DFT results

amorphous TiO2 with 4.1 OH per nm², reaction O-H* + MoO2Br2 → O-MoOBr2(OH)*, 1.46 nm² cell by ωB97M-V//r2SCAN+rVV10 (remark: r2SCAN+rVV10 missed its lab check on barriers; a higher saddle may lie on the way; an unconfirmed saddle; one patch of a glass that a learned potential made) => E_a from the adsorbed state 1.15 eV, E_TS − E(separated reactants) -0.23 eV